{"compound": "(1 0 0) TaNb4Fe4Si4 surface", "space_group": "I4/m", "method": "DFT-r2SCAN", "work function Φ [eV]": 4.5}
{"compound": "(0 1 0) MnFe surface", "space_group": "Imma", "method": "DFT-r2SCAN", "work function Φ [eV]": 4.2}
{"compound": "(1 1 0) Mn3Ir surface", "space_group": "I4/mmm", "method": "DFT-r2SCAN", "work function Φ [eV]": 4.1}
{"compound": "(1 1 0) Mo2Fe3Si surface", "space_group": "P4_332", "method": "DFT-r2SCAN", "work function Φ [eV]": 4.3}
{"compound": "(2 0 1) Mn2Fe5 surface", "space_group": "P-1", "method": "DFT-r2SCAN", "work function Φ [eV]": 4.5}
{"compound": "(1 0 0) AuCd surface", "space_group": "P2_13", "method": "DFT-r2SCAN", "work function Φ [eV]": 4.3}
{"compound": "(0 0 1) ordered Sn0.8Ge0.2 surface", "space_group": "Imma", "method": "DFT-r2SCAN", "work function Φ [eV]": 4.3}
{"compound": "(2 1 1) ThPt3 surface", "space_group": "Pm-3m", "method": "DFT-r2SCAN", "work function Φ [eV]": 4.1}
{"compound": "(0001) TiC8 surface", "space_group": "P6/mmm", "method": "DFT-r2SCAN", "work function Φ [eV]": 3.5}
{"compound": "CaHgGe", "space_group": "Pnma", "system": "(210) surface", "method": "r2SCAN+rVV10", "work function Φ [eV]": 3.8}
{"compound": "(1 1 2) Ta3W surface", "space_group": "Immm", "method": "DFT-r2SCAN", "work function Φ [eV]": 4.8}
{"compound": "(3 1 0) VMn3C surface", "space_group": "Pm-3m", "method": "DFT-r2SCAN", "work function Φ [eV]": 3.9}
{"compound": "(0 1 0) Mn22RuB6 surface", "space_group": "Cm", "method": "DFT-r2SCAN", "work function Φ [eV]": 4.5}
{"compound": "(10-11) La2BiS surface", "space_group": "P6_3/mmc", "method": "DFT-r2SCAN", "work function Φ [eV]": 3.6}
{"compound": "(0 0 1) VMn2C surface", "space_group": "Pnma", "method": "DFT-r2SCAN", "work function Φ [eV]": 4.2}
{"compound": "MnFe2Pd", "space_group": "Immm", "system": "(011) surface", "method": "DFT-r2SCAN", "work function Φ [eV]": 3.9}
{"compound": "(1 1 0) KHgSn surface", "space_group": "C2/m", "method": "r2SCAN+rVV10", "work function Φ [eV]": 3.1}
{"compound": "(2 1 1) Ca4MgPtSi2 surface", "space_group": "I4/mcm", "method": "DFT-r2SCAN", "work function Φ [eV]": 2.5}
{"compound": "Zr5Pt3C", "space_group": "P63/mcm", "system": "(10-10) surface", "method": "DFT-r2SCAN", "work function Φ [eV]": 4.2}
{"compound": "Fe2Se3 (ferric selenide)", "space_group": "R-3c", "system": "(0001) surface", "method": "DFT-r2SCAN", "work function Φ [eV]": 5.5}
{"compound": "(0 1 1) FeNiAs2 surface", "space_group": "P2_1/m", "method": "DFT-r2SCAN", "work function Φ [eV]": 5.0}
{"compound": "(11-21) Ni3AlSi2 surface", "space_group": "P6/mmm", "system": "no spin", "method": "DFT-r2SCAN", "work function Φ [eV]": 4.8}
{"compound": "(2 0 1) ordered K0.5Na0.5TcO3 surface", "space_group": "P4/mmm", "method": "DFT-r2SCAN", "work function Φ [eV]": 3.9}
{"compound": "(10-14) Ca3Pm3TlSnN2 surface", "space_group": "R-3m", "method": "r2SCAN+rVV10", "work function Φ [eV]": 2.2}